First-principles data

crystal, space group, system, functional, remark, result
In-Zn-O in the amorphous phase (In:Zn at. ratio 5:1), -, "O atom (bonded to 3 In and 1 Zn; 2.94 Å from the defect) at interstitial H (charge +1; as a hydroxyl; nearest metals In at 2.6 Å, In at 2.8 Å, In at 2.9 Å, In at 2.9 Å and In at 3.1 Å)", LAK on r2SCAN geometries, such values missed their lab check; a learned potential made the glass, C_Q (e²qQ/h) of ¹⁷O 2.74 MHz
reaction WOCl4(g) + 3 SiH3N(CH3)2(g) → WSi2(s) + SiCl4(g) + 2 CH3NCH2(g) + HCN(g) + CO(g) + 8 H2(g), -, -, ωB97M-V with measured sublimation enthalpies and rev-vdW-DF2's formation energy of the solid, this method missed its lab check, ΔH_r at 298 K 1.97 eV
H in place of one Co atom 1.9 Å below the ferromagnetic Co(0001) surface, -, "H sits at the side of the vacancy, whose formation is included", r2SCAN+rVV10 on rescaled rev-vdW-DF2 geometries, the same calculation in rev-vdW-DF2 missed its lab check on pure metals, "substitution energy E_sub, H on Co site, μ_H = ½ μ(H2, gas), μ_Co = μ(ferromagnetic bulk Co) 1.87 eV; segregation energy relative to the equivalent site 4.0 Å below the surface (negative if this site is favored) -0.09 eV"
In-Zn-O in the amorphous phase (In:Zn at. ratio 2:1), -, "In atom (bonded to 5 O; 3.37 Å from the defect) at an O vacancy holding one H (charge -1; as H on metal; the missing O was bonded to 3 In; nearest metals In at 1.7 Å, In at 1.9 Å, In at 2.2 Å, In at 3.3 Å and In at 3.7 Å)", HSE06 on r2SCAN geometries, "such values missed their lab check, which had only other elements; a learned potential made the glass; it may ionize in a larger cell; metals trap two of the electrons, and in HSE06 such forms are almost never as stable as charge +1; the sign means little, as η is near 1", ¹¹⁵In NMR quadrupolar coupling parameter C_Q -229 MHz
ordered Mg0.5Zn0.5O, Pmc21, "point defect P_{O}, chemically ordered alloy, host site 2a with 2 Mg/2 Zn coordination, d_avg = 1.98 Å", hybrid DFT (HSE06), a charge may not be stable; an unsure finite-size correction; the host's gap may be too narrow; not checked against measurements, ε(+7/+5) − E_v 0.14 eV; E_c − ε(+7/+5) 3.72 eV
"SiH2(NEt2)2 adsorbed on W(110), with half a layer of O in threefold hollows (2×1)", -, "coverage 0.59 per nm², reacted: split into SiC8H21N2 (on W) and H (on W), 1 Si-H bond opened", vdW-DF2, not checked against measurements; other products may be lower, "adsorption energy with surface reaction, referenced to the gas-phase molecule (exothermic negative) -0.71 eV"
interstitial oxygen near the GeO2/Ge(001) heterointerface, -, "1.2 Å deep in the Ge from interface 1, bonds to 2 Ge at charge 0 vs. 2 Ge at charge -2", hybrid DFT (HSE06), one site in one model; one charge is only metastable; its rebonding leaves an atom further out short of a bond; not converged with the cell's size; its depth differs with its charge; this method missed its lab check, "0/-2 trap level above the valence band edge of amorphous GeO2 4.60 eV; thermodynamic transition level (0/-2), energy below the conduction band minimum of amorphous GeO2 0.59 eV"
gaseous SiF2(NCO), -, name: difluoro(isocyanato)silicon, binary-encounter-Bethe (BEB) theory on Hartree-Fock orbitals with an ωB97M-V threshold, this method missed its lab check, peak total electron-impact ionisation cross-section 7.90 Å²